Computed values

* A-site-ordered perovskite BiCu3Cr4O12: r2SCAN+U conduction-band effective mass 3.90 mₑ
* Ca2Mg12Al7 [No. 147]: r2SCAN spectral reflectance R(λ) at 450 nm 78 %, spectral reflectance R(λ) at 550 nm 77 %, spectral reflectance R(λ) at 633 nm 76 %, spectral reflectance R(λ) at 650 nm 75 %
* Mg2ZrNi [No. 99]: r2SCAN wavelength of the dip in R(λ) 580 nm, dip reflectivity R_dip 46 %
* Pt2PdIn [No. 123]: r2SCAN real part ε1 of the complex permittivity for 633 nm light -8.4, imaginary dielectric function ε2(633 nm) 27
* Rb3Pm2AcSe6 [No. 12]: r2SCAN+rVV10 Pm–Se nearest-neighbor distance 2.97 Å, Ac–Se nearest-neighbor distance 3.10 Å, Rb–Se nearest-neighbor distance 3.38 Å
* MgFeAl9 [No. 194]: r2SCAN mean Mg Bader volume 10.2 Å³, mean Fe Bader volume 33.2 Å³, mean Al Bader volume 16.2 Å³
* Tl4CePu3O12 [No. 12]: r2SCAN+U n(Ce 4f) per atom summed over filled states 0.9, VBM-referenced center of mass of the occupied Ce 4f partial DOS -1.84 eV, n(Pu 6d) per atom summed over filled states 1.7, VBM-referenced center of mass of the occupied Pu 6d partial DOS -3.85 eV, n(Pu 5f) per atom summed over filled states 4.6, VBM-referenced center of mass of the occupied Pu 5f partial DOS -2.01 eV
* Rb3Ag2PdCl9 [No. 164]: r2SCAN+rVV10 formation energy per atom -1.40 eV/atom
* BaH2TeO2F4 [No. 31]: r2SCAN rate of change of the band gap with pressure -19.7 meV/GPa, calculated band-gap deformation potential dE_g/d ln V 0.76 eV, bulk modulus (K) 38.4 GPa
* NaBaYWO6 [F-43m]: HSE06 calculated Eg^dir 3.96 eV, calculated Eg (with SOC) 3.92 eV, calculated direct band gap with SOC 3.92 eV
* Rb2AuGaCl6 [No. 1]: r2SCAN+rVV10 n(Ga 4p) per atom summed over filled states 1.5, n(Cl 3p) per atom summed over filled states 5.5, VBM-referenced center of mass of the occupied Cl 3p partial DOS -2.48 eV
* BaSr2Au9 [No. 166]: r2SCAN density of electronic states at εF 0.42 per eV per atom
* TiCr2Ni9 [No. 123]: r2SCAN calculated Eg 0.00 eV
* La3CuAg2 [No. 65]: r2SCAN spectral reflectance R(λ) at 450 nm 47 %, spectral reflectance R(λ) at 550 nm 51 %, spectral reflectance R(λ) at 633 nm 53 %, spectral reflectance R(λ) at 650 nm 55 %
* Ba2Au3Sn4Bi [No. 115]: r2SCAN unscreened free-carrier plasma energy ħω_p 3.41 eV, lowest bare plasma energy over all polarisations 1.71 eV, lowest bulk plasmon energy 11.15 eV, plasmonic figure of merit −ε′/ε″ at 633 nm 0.16, solar-weighted absorptance of an optically thick sample 40 %, fraction of daylight transmitted by a 10-nm-thick film 23 %
* SrPdGa2Ge [No. 63]: r2SCAN incompressibility 75 GPa
* La2SeS [Pmmn]: r2SCAN+rVV10 CIE L* 59, CIELAB red-green coordinate a* 25, b* 10, C* (CIELAB color) 27
* Rb2Pu2ZrS6 [No. 12]: r2SCAN+rVV10 average partial charge on rubidium by Bader partitioning 0.82 e, average partial charge on plutonium by Bader partitioning 1.82 e, average partial charge on zirconium by Bader partitioning 2.21 e, average partial charge on sulfur by Bader partitioning -1.25 e
* Rb3Nd2AcSe6 [C2/m]: r2SCAN+rVV10 shifted to the HSE06 gap (remark: 4f levels left out) direct absorption onset at α = 1 μm⁻¹ 3.28 eV, calculated absorption edge offset above Eg 0.40 eV, direct absorption onset at α = 10 μm⁻¹ 3.42 eV, direct contribution to the absorption coefficient at 589 nm 0.00 per μm, ideal solar cell efficiency η (thickness L = 0.5 μm, direct absorption) 2.1 %
* LaZr3F15 [R3m]: r2SCAN me* (DOS) 22 mₑ, CB effective density of states at 300 K 2.6e+21 cm⁻³, CB1–CB2 separation 0.00 eV, mh* 23 mₑ, density of states effective mass of holes 15 mₑ, effective valence band density of states (300 K) 1.5e+21 cm⁻³
* La4Sb3Te [No. 139]: r2SCAN+rVV10 average partial charge on lanthanum by Bader partitioning 1.58 e, average partial charge on antimony by Bader partitioning -1.65 e, average partial charge on tellurium by Bader partitioning -1.36 e
* Rb2MnIr3O12 [R-3m]: r2SCAN n(O 2p) per atom summed over filled states 4.8, occupied O 2p band center relative to the Fermi level -3.60 eV
* Cu2IrO6 [No. 58]: r2SCAN mean atomic volume 10.4 A^3/atom
* HfZr2AgN [No. 123]: r2SCAN Hf–N nearest-neighbor distance 2.20 Å, Zr–N nearest-neighbor distance 2.23 Å, Zr–Ag nearest-neighbor distance 3.14 Å